RPBE//rev-vdW-DF2 run on the reaction CH3OH* → CH3* + OH* on Ir(111) precovered with 2.9 CH2CHCH2 per nm², 1.03 nm² cell (remark: the program warned about an electronic state; a lower path, on which other bonds change too, may exist; it binds differently on the clean surface) finished: change in transition-state energy from the clean surface, with both energies relative to the gas = 0.36 eV
hybrid DFT (HSE06) run on silicon, defect pair of substitutional gold and lithium in an interstitial position, net spin 2 μB at charge 0 and 1 μB at charge -1 (remark: the spin is unsure; such energies were too low in their lab check) finished: vertical transition energy for radiative electron capture, initial charge state 0 = 0.30 eV, vertical photoionisation energy for electron release from charge state -1 = 0.52 eV, vertical transition energy for radiative hole capture, initial charge state -1 = 0.62 eV, vertical optical transition energy for hole ionization at q = 0 = 0.84 eV
HSE06-D3(BJ)//r2SCAN+rVV10 run on clean InP(110), reaction Sb(CH3)3(g) → Sb(CH3)2* + CH3* (dissociative adsorption; Sb(CH3)2 goes to the P atom and CH3 to the In atom) at two bonded surface atoms (bare In and bare P), 1.47 nm² cell (remark: its k-points omit Γ, so the gap may be too wide) finished: calculated band gap of the thin slab before the reaction step (surface states included) = 2.37 eV, highest occupied level of the slab relative to the vacuum level before the reaction = -5.83 eV, E_LUMO − E_vac of the slab before reaction = -3.46 eV, calculated electronic gap of the thin slab model with its surface states in the TS structure = 1.87 eV, calculated electronic gap of the thin slab model with its surface states after reaction and before any product desorbs = 2.39 eV
DD-r2SCAN + one-dimensional multiphonon theory with HSE06 coupling run on alpha-quartz SiO2 in P3221, B on Si's site next to P on Si's site, net spin 1 μB at charge -1 and 0 μB at charge -2, in a metastable form at charge -1 (remark: one charge is never the lowest (negative U); the pair isn't bound at some charges; one vibration describes it poorly; the repulsion is overstated; such values missed their lab check badly, and real capture can be far faster) finished: direct multiphonon-emission cross section for conduction-band electron capture at room temperature, q = -1 = 5e-19 cm²
hybrid DFT (HSE06) run on theta-alumina in C2/m, monoclinic, defect pair of a magnesium atom occupying an aluminum lattice site and a silicon atom occupying an aluminum lattice site, charge +1, spin 1/2, on the Al site with 4 O at a mean 1.77 Å and the Al site with 6 O at a mean 1.93 Å, about C1 symmetry, nucleus: O with 3 Al at 1.76 to 1.89 Å, 2.96 Å from the atom with the most spin (remark: HSE06, which gave the structure, may spread the hole too far) finished: oxygen-17 hyperfine interaction tensor eigenvalue closest to zero = 0.70 MHz, intermediate-magnitude principal value of the ¹⁷O hyperfine tensor = 0.78 MHz, ¹⁷O principal hyperfine coupling constant (largest in magnitude) = -17.6 MHz, core contribution to the ¹⁷O Fermi contact term = 4.87 MHz
PBE0-D3(BJ) on r2SCAN+rVV10 geometries run on amorphous phase of La2O3, reaction La-O + H2 → La-H + H-O of one molecule with one La-O bond, lowest found in a search over such bonds (remark: barely checked against measurements; a learned potential made the glass; probably about 0.2 eV too low, to judge by coupled cluster on molecules; the search is unsure in glasses with a metal; not counting bonds whose product is barely a minimum; the attacked bond doesn't fully break) finished: ETS (vs. free gas + empty glass) = 0.05 eV
r2SCAN+rVV10 run on ZB ZnO containing 8.33% lithium and 8.33% yttrium (cation basis), stress-free, one quasi-random Zn40Li4Y4O48 cell finished: average Bader charge per Zn atom = 1.27 e, average Bader charge per Y atom = 2.13 e, average Bader charge per Li atom = 0.89 e, average Bader charge per O atom = -1.31 e
DFT (r2SCAN) run on anatase titanium dioxide in I41/amd, tetragonal, bromine atom occupying an oxygen lattice site finished: shortest Br–O bond length, q = +5 = 1.97 Å, distance of the Br atom from the lattice site, charge +5 = 2.68 Å
r2SCAN+rVV10//rev-vdW-DF2 run on CH3/C54-TiSi2(111) (Si termination, C6H6 precoverage 1.7 nm⁻²), 1.82 nm² cell (remark: the same calculation in rev-vdW-DF2 missed its lab check on clean surfaces; the clean surface's cell may differ in width) finished: change in adsorption energy relative to the clean surface (positive = weaker binding) = 0.04 eV
harmonic transition-state theory on optB88-vdW//rev-vdW-DF2 run on the reaction Ru(Me-amd)2(CO)2* → Ru(CH3NC(CH3)NCH2)(Me-amd)(CO)2* + H* on Al-terminated RuAl(100) precovered with 22.3 Ru per nm², 1.61 nm² cell, Me-amd: N,N'-dimethylacetamidinate (remark: the same calculation in rev-vdW-DF2 missed its lab check on clean surfaces' barriers; the search may have missed a lower arrangement of the layer; may be too fast, as any rise to the separated fragments isn't counted) finished: log₁₀ of the surface reaction probability per collision from the gas phase at 300 °C = 0.0
detailed balance with unit sticking on rev-vdW-DF2 run on SiBr2 surface species on tetragonal MoSi2(110) with Mo and Si in the outermost layer (remark: this method missed its lab check on binding energies; some starts fell apart, so it may be short-lived) finished: log10 of the desorption rate constant in s⁻¹ at 200 °C = -14.6, log10 of the desorption rate constant in s⁻¹ at 300 °C = -9.1, log10 of the desorption rate constant in s⁻¹ at 400 °C = -5.3
r2SCAN with half a core hole run on amorphous In-Ga-Zn-O (In:Ga:Zn = 2:3:1), O atom (neighbours Ga at 1.92 Å (which has 4 O), Ga at 1.99 Å (5 O), In at 2.29 Å (5 O), In at 2.49 Å (5 O); 2.53 Å from the defect) at an O vacancy (charge +2; the missing O was bonded to 2 In and 2 Ga; nearest metals Ga at 2.1 Å, In at 2.3 Å, Ga at 2.4 Å, In at 2.7 Å and Ga at 3.3 Å) (remark: such values missed their lab check; a learned potential made the glass) finished: O K-edge absorption onset shift relative to the same atom without the defect = 0.19 eV, centre-of-gravity shift of the O K-edge absorption spectrum with respect to the same atom in the defect-free cell = -0.21 eV
HSE06 on r2SCAN geometries run on amorphous InZnO_x (In/Zn = 1/3), O atom (bonded to 4 Zn; 3.19 Å from the defect) at an O vacancy holding two H (charge +2; as one H on metal and a hydroxyl; the missing O was bonded to 4 Zn; nearest metals Zn at 1.9 Å, Zn at 1.9 Å, Zn at 2.1 Å, Zn at 3.2 Å and Zn at 3.4 Å) (remark: such values missed their lab check; a learned potential made the glass) finished: oxygen-17 quadrupolar coupling C_Q = -1.34 MHz
HSE06 on r2SCAN geometries run on amorphous In-Ga-Zn-O (In:Ga:Zn = 4:2:3), O atom (bonded to 3 In; to 3 In and 1 Zn without the defect; 3.51 Å from the defect) at interstitial H (charge +1; as a hydroxyl; nearest metals In at 2.6 Å, In at 2.7 Å, In at 2.8 Å, In at 2.9 Å and Ga at 3.1 Å) (remark: such values missed their lab check; a learned potential made the glass; the sign means little, as η is near 1) finished: oxygen-17 quadrupolar coupling C_Q = 3.21 MHz
LC-ωPBE-D3(BJ)/SMD//B3LYP-D4 with no outer waters run on the aqueous equilibrium [NbO(C2H4NO2)(OH)2(H2O)] + C2H5NO2 ⇌ [NbO(C2H4NO2)(C2H5NO2)(OH)2] + H2O, ligand, in any protonation state: glycinate (remark: not checked against measurements, and ωB97M-V/SMD's mean absolute error on binding constants is 9.3 log units) finished: log K at 25 °C = 1.4
optB88-vdW//rev-vdW-DF2 run on EtCp adsorbed on Si-terminated NiSi2(111) precovered with 15.6 Si per nm², 1.15 nm² cell (remark: the same calculation in rev-vdW-DF2 missed its lab check on clean surfaces) finished: formation energy w.r.t. CH4(g) + H2(g) = 5.52 eV